Within optB88-vdW on rev-vdW-DF2 geometries, an ordered monolayer of the carboxylic acid C9H18O2 (R-COOH → RCOO* + ½ H2, R = octyl) on clean tantalum (110) surface (coverage 4.35 molecules nm⁻², 1 per surface cell) (remark: this kind of calculation missed its lab check; such changes were mostly too negative; noisy by about 0.05 eV; a carboxylate has bent over, and binds through its carbon too) is found to have a change in work function on coating of -1.52 eV.

P42/nmc tetragonal HfO2 containing 6.25% carbon on the metal sites (0 GPa, Hf30C2O64 quasirandom supercell, single configuration) was studied in r²SCAN+rVV10 (remark: the tetragonal cell is distorted, and is tetragonal only on average), where its density equals 10.010 g/cm³.